Computed values

GGA-PBEsol run on HfN (hafnium nitride) (P63mc), (11-20) surface plane, 3.5 Å thin film finished: average DOS within approximately ±0.2 eV of the Fermi level = 0.478 states/eV per atom
PET-OMat-S (machine-learned potential) run on ordered Ge0.25Si0.75 (P-4m2), neutral vacancy on the Si sublattice (next to 4 Si), 64-atom host supercell, Si-rich regime finished: formation energy = 3.4 eV